Computed values

Crystal	Symmetry	System	Method	Remark	Result
MgNi2Cu3	#166	-	HSEsol	-	calculated energy band gap 0.00 eV
TiW3	#71	(010) facet, 4.4-Å-thick slab	hybrid DFT (HSE06)	-	vacuum work function 4.71 eV
SrMg3Cu	#11	(110) facet, 8.1-Å-thick slab	HISS	-	density of states within about 0.2 eV of the Fermi energy 0.512 states/eV per atom
RhPdZnGa	#99	neutral Pd-on-Zn antisite, 32-atom host supercell	hybrid DFT (HSE06)	-	density of states within about 0.4 eV of the Fermi energy 0.216 states/eV per atom
Hf3ZrCo2	Pmc21	-	hybrid DFT (HSE06)	-	calculated energy band gap 0.00 eV
Al2Te3	#9	-	hybrid DFT (HSE06)	-	V/N 32.3 Å³ per atom
BaPd2GeAs	I4/mmm	(100) surface, 6.6 Å film	DFT (PBEsol)	-	vacuum work function 3.70 eV
NaBi2NbO6	#14	(010) facet, 9.1-Å-thick slab	hybrid DFT (HSE06)	-	E_vac − E_CBM 2.92 eV
Y3ScIn4	-	(110) film, ~10 Å thick, outermost In replaced by Zn	DFT (r2SCAN)	-	density of states within about 0.2 eV of the Fermi energy 0.979 states/eV per atom
Ta3W2Mo	-	(100) film, approximately 8 Å thick, indexed in the ordered unit cell, with Nb on the outermost W sites	DFT (PBEsol)	-	density of states within about 0.2 eV of the Fermi energy 0.972 states/eV per atom
Zr3CN2	#187	F replacing N (site 1 of 2), 1 of 12 replaced	HSE12s	doubtful: the average over energy may be far from the value at the Fermi level itself, and can even change the other way	density of states within about 0.4 eV of the Fermi energy 0.220 states/eV per atom
ZrNbSe4	#10	sheet, 2 ML	r2SCAN+D3(BJ)	-	energy of cleavage 0.46 J/m2